At the r2SCAN+rVV10 level, Tl2AtBr (R-3m) shows an electric field gradient Vzz at Tl of 0.64 ×10²¹ V/m², a thallium electric field gradient (EFG) asymmetry parameter of 0.00, an electric field gradient Vzz at At of 5.56 ×10²¹ V/m², an astatine electric field gradient (EFG) asymmetry parameter of 0.00, an electric field gradient Vzz at Br of -2.53 ×10²¹ V/m² and a bromine electric field gradient (EFG) asymmetry parameter of 0.00.